First-principles data

G0W0@ωB97X-D3(BJ)//ωB97X-D3(BJ) run on gaseous GeMe2F2, name: difluorodimethylgermane finished: EB of occupied level 7 (numbered from the HOMO, degenerate levels grouped) = 15.1 eV, EB of occupied level 8 (numbered from the HOMO, degenerate levels grouped) = 15.5 eV, EB of occupied level 9 (numbered from the HOMO, degenerate levels grouped) = 15.5 eV, EB of occupied level 10 (numbered from the HOMO, degenerate levels grouped) = 16.1 eV, EB of occupied level 11 (numbered from the HOMO, degenerate levels grouped) = 18.4 eV
G0W0@ωB97X-D3(BJ)//ωB97X-D3(BJ) run on gaseous GeEtCl, name: chloro(ethyl)germanium finished: EB of occupied level 7 (numbered from the HOMO, degenerate levels grouped) = 15.6 eV, EB of occupied level 8 (numbered from the HOMO, degenerate levels grouped) = 16.5 eV